{"compound": "Ru(0001) with 1 ML of H in fcc sites", "system": "surface Ru atom (bonded to 3 H and 9 Ru, and to C of the adsorbate; 0.3 Å above the adsorbate-free surface's top heavy atom) beside intact adsorbed CF3, coverage 0.99 per nm²", "method": "r2SCAN+rVV10", "remark": "at best metastable, as a reacted form is lower", "d_Ru-H [Å]": 1.79, "shortest Ru-Ru bond distance [Å]": 2.74, "largest bond length d(Ru–Ru) [Å]": 2.86, "substrate–adsorbate bond distance d(Ru–C) [Å]": 2.14}
{"compound": "bare RuAl(110)", "system": "surface Ru atom (bonded to H, 6 Al and 4 Ru; level with the adsorbate-free surface's top heavy atom) beside intact adsorbed (2,4-dimethylpentadienyl)(ethylcyclopentadienyl)ruthenium, coverage 1.00 per nm²", "method": "r2SCAN+rVV10", "remark": "partly dissociated, with a bond stretched by over 18%", "d_Ru-H [Å]": 2.07, "smallest bonded Ru–Al distance [Å]": 2.50, "length of the longest ruthenium–aluminum bond [Å]": 2.61, "shortest Ru-Ru bond distance [Å]": 2.94, "largest bond length d(Ru–Ru) [Å]": 3.01}